Computed values

Compound  Symmetry  System  Functional  Remark  Result
zinc-blende boron nitride  -  O on the N site next to C on the B site (O_N–C_B), in its lowest form at each charge  HSE06 hybrid DFT  not checked against measurements  min eig(P_ij), elastic dipole tensor, q = +1, E_F − E_VBM = 0 (positive for expansion) -4.9 eV; intermediate principal value of the force dipole tensor (elastic dipole, positive for dilation of the crystal) in the +1 charge state, E_F at the valence band top -4.9 eV; largest eigenvalue of the defect force-dipole tensor at charge +1, with the Fermi level at the valence band edge (positive when the defect expands the lattice) 18.8 eV
Si–As bond rupture of SiF₃–AsH₂, a Si:As cluster model, by water-solvated HF₂⁻  -  3 further explicit waters, etchant at 1 mol/L, associative path  LC-ωPBE-D3(BJ)/SMD//B3LYP-D4  this method missed its lab check  ΔG(INT1, adduct) at 25 °C relative to separated reactants -6.2 kJ/mol; G(TS2) − G(separated reactants) for the Si–F bond-forming and H-transfer step at 25 °C 15.3 kJ/mol; free energy of intermediate 2 (an adduct) with respect to the isolated reactants at 25 °C -3.5 kJ/mol; Gibbs free energy of the third transition state (Si–As cleavage with 2 H transfers) relative to the separated reactants at 25 °C 1.5 kJ/mol; ΔG of the product complex vs. separated reactants (25 °C) -111.6 kJ/mol
slab model of the orthorhombic Pca21 Hf₀.₅Zr₀.₅O₂ (101) surface (free-standing, 8 cation layers)  -  polar axis c, Hf and Zr in alternate planes, with 1 HF taken up on each face per 37 Å² cell  r²SCAN+rVV10  not checked against measurements; it may have no barrier to the lower form; only metastable  polar displacement at the film centre normalised to bulk, projected on the bulk polarisation direction 51 %; magnitude of the cation off-centring relative to the anions, parallel to the surface, at the centre of the film 0.154 Å; out-of-plane cation displacement relative to the anions at the slab centre (towards the positive face) 0.054 Å
gallium nitride  -  P on the N site next to Mg on the Ga site (P_N–Mg_Ga), charge 0, spin 1/2, about C3v symmetry, nucleus: N with 3 Ga at 1.91 to 1.93 Å and 1 Mg at 1.99 Å, 3.28 Å from the atom with the most spin, mean of 3 alike  HSE06 hybrid DFT  -  p-orbital spin population in the atom's PAW sphere 0.044 electrons
cubic tantalum carbide  Fm3̄m  interstitial S (Sᵢ) diffusion, at rest S takes a site of C and pushes that atom out, under 1 bar of S2, as if the solution stayed dilute and no compound formed  r²SCAN+rVV10 + harmonic transition-state theory on rescaled r²SCAN geometries and vibrations  not checked against measurements; the small cell strains the interstitial, raising its energy; the small cell strains the saddle, raising its energy  log₁₀[Φ/(atoms m⁻¹ s⁻¹)] at 100 °C -108.8; log₁₀[Φ/(atoms m⁻¹ s⁻¹)] at 400 °C -52.6; log₁₀[Φ/(atoms m⁻¹ s⁻¹)] at 800 °C -26.5
bare a-Al₂O₃  -  etch step *OH + *OH → *O + H2O(g) (H2O forming from OH and a neighbouring OH; once the site has reacted with 2 HF), at a site with one O that starts bonded to H at 0.97, Al at 1.86 and Al at 1.87 Å, whose 0.97 Å bond breaks, 1.11 nm² cell  HSE06-D3(BJ)//r²SCAN+rVV10  not checked against measurements; one patch of a glass that a learned potential made; the initial surface may have a lower form  reaction barrier height 1.45 eV; energy barrier for the back reaction from the adsorbed product complex 0.23 eV
NH₂/H-terminated AlN(101̄0) (one NH₂ on each surface Al, one H on each surface N)  -  band of the bend of NH bonded to three Al (mixed with the Mo-O stretch of O bonded to Mo; the lower in wavenumber of 2 such; one mode per cell) at the reacting site after the step N-H* + MoO2Cl2 → N-MoO2Cl* + HCl, 0.9 nm² cell  r²SCAN+rVV10  the product may have lower forms  harmonic vibrational frequency 975 cm-1
adsorbed NH₃ on Al/Cu-terminated η2-CuAl(001), axes b < c < a  -  1.23 nm² cell  harmonic free energies on optB88-vdW//rev-vdW-DF2  not checked against measurements; rough, and ignores reactions  equilibrium coverage at 200 °C and 10 Pa NH₃ 0.8 per nm²; equilibrium coverage at 300 °C and 10 Pa NH₃ 0.0 per nm²; equilibrium coverage at 400 °C and 10 Pa NH₃ 0.0 per nm²